First-principles data

We ran DFT (PBEsol) on Hf3TiS8 (I-42m) (at 6 GPa) and found that its V/N is 18.6 Å3/atom.